Crystal & Space group & System & Functional & Result \\
\hline
Nb2Zr2C3 & R3m & - & PET-OMAD-S (machine-learned potential) & shear modulus (Hill average) 79.33 GPa; Young's modulus (Hill average) 208.3 GPa; elastic constant C11 350.6 GPa; elastic constant C12 103.1 GPa; elastic constant C13 110.5 GPa; elastic constant C33 322.4 GPa \\
NbZrCGe & P-6m2 & - & r2SCAN+SOC & density of states within about 0.2 eV of the Fermi level 0.530 states/eV per atom \\
CsGaNH & P3m1 & - & r2SCAN+D4 & volume 16.5 Å³/atom \\
B2Al2NP3 & C2 & - & hybrid DFT (HSE06) & density 2.865 g/cm³; mean distance to the nearest neighbour 1.841 Å; lattice constant a 10.11 Å; lattice constant b 4.835 Å; lattice constant c 4.851 Å; β of the conventional cell 116.9 ° \\
Nb3Mn2Pd & P4/mmm & - & HISS & density of states within about 0.4 eV of the Fermi level 0.416 states/eV per atom \\
MnPd2PtO6 & Cmmm & +1.5% biaxial strain in the (001) plane & DFT-PBEsol & density of states within about 0.2 eV of the Fermi level 0.417 states/eV per atom; spin polarisation near the Fermi level -43.74 %; largest spin moment on one atom 3.265 μB; energy relative to the unstrained cell 2.258 meV/atom; mean in-plane stress, positive in tension 2.225 GPa \\
Mg2SSe & R-3m & - & RS-DDH & calculated band gap 3.10 eV \\
Rb2ScInBr6 & R-3 & - & PET-OMAD-S (machine-learned potential) & elastic constant C11 27.09 GPa; elastic constant C12 17.27 GPa; elastic constant C13 10.65 GPa; elastic constant C33 14.41 GPa; elastic constant C44 2.40 GPa; highest zone-centre vibration of the computed cell 222.0 cm⁻¹ \\
Hf2N2Se & P63/mmc & - & DFT (r2SCAN) & volume 14.9 Å³/atom \\
MnFe2Ga & Fm-3m & keeping the MnFe2Si lattice & vdW-DF-cx & net moment 0.51 μB/atom \\
Pb3CdTe4 & Cmmm & - & PET-MAD-S 1.6 (machine-learned potential) & shear modulus (Hill average) 19.34 GPa; Young's modulus (Hill average) 50.00 GPa; Poisson's ratio (Hill average) 0.293; longitudinal speed of sound in a polycrystal 2.919 km/s; transverse speed of sound in a polycrystal 1.580 km/s; elastic Debye temperature 163.1 K \\
BaSr2La3N3O3 & Cm & - & MACE-MPA-0+D3(BJ) (machine-learned potential) & energy of formation -2.17 eV/atom \\
Al2C3N6 & R-3c & - & DFT-PBEsol & volume 10.7 Å³/atom \\
wurtzite-derived beryllium silicon nitride & - & (001)-plane biaxial strain: +1.6%, cell clamped out of plane & G0W0+BSE & refractive index at 589 nm with excitons 2.122 \\
Ga5PBi2Sb2 & R3m & - & hybrid DFT (HSE06) & calculated band gap 0.00 eV \\
Si5CGe4 & I-4m2 & at 3 GPa & DFT-PBEsol & lowest optical phonon at the zone centre (negative if imaginary) 67.43 cm⁻¹ \\